{"formula": "Na5SrCaP3(100) surface", "sg": "I-4m2, #119", "case": "9.9-Å-thick slab", "xc": "rSCAN", "remark": "doubtful: it includes the strain energy of another functional's geometry", "surface energy [J/m2]": 0.44}
{"formula": "Sc2O3", "sg": "R-3c", "case": "(0001) surface, 7.1 Å film", "xc": "MACE-MPA-0 (machine-learned potential)", "surface energy [J/m2]": 1.24}
{"formula": "PdAu(110) surface", "sg": "Pm-3m, #221", "case": "9.1-Å-thick slab", "xc": "GGA-PBE", "surface energy [J/m2]": 1.13}
{"formula": "w-BN(10-10) surface", "sg": "P6_3mc, #186", "case": "11.1-Å-thick slab", "xc": "revTPSS", "remark": "doubtful: it includes the strain energy of another functional's geometry", "surface energy [J/m2]": 2.06}
{"formula": "Fe2Co3(001) surface", "sg": "I4/mmm, #139", "case": "14.2-Å-thick slab", "xc": "MACE-MPA-0 (machine-learned potential)", "surface energy [J/m2]": 2.50}
{"formula": "AlH3(11-20) surface", "sg": "R-3c, #167", "case": "6.6-Å-thick slab", "xc": "GGA-PBE", "remark": "doubtful: it includes the strain energy of another functional's geometry", "surface energy [J/m2]": 0.58}
{"formula": "B2 NiMn(110) surface", "sg": "Pm-3m, #221", "case": "8.3-Å-thick slab", "xc": "GGA-PBE", "surface energy [J/m2]": 1.74}
{"formula": "NiSi2", "sg": "Fm-3m", "case": "(111) surface, 12.4 Å film", "xc": "PET-OMat-S (machine-learned potential)", "surface energy [J/m2]": 1.11}
{"formula": "W2MoGe2Si4(100) surface", "sg": "Fmm2, #42", "case": "4.6-Å-thick slab", "xc": "r2SCAN+SOC", "remark": "doubtful: it includes the strain energy of another functional's geometry", "surface energy [J/m2]": 2.00}
{"formula": "TaN(10-10) surface", "sg": "P6_3/mmc, #194", "case": "7.5-Å-thick slab", "xc": "vdW-DF-C09", "remark": "doubtful: it includes the strain energy of another functional's geometry", "surface energy [J/m2]": 2.90}
{"formula": "rutile MgF2(001) surface", "case": "13.7-Å-thick slab", "xc": "rVV10", "remark": "doubtful: it includes the strain energy of another functional's geometry", "surface energy [J/m2]": 1.19}
{"formula": "MnCo2Ni", "sg": "Pmm2", "case": "(110) surface, 4.1 Å film", "xc": "SevenNet-0 (machine-learned potential)", "surface energy [J/m2]": 1.54}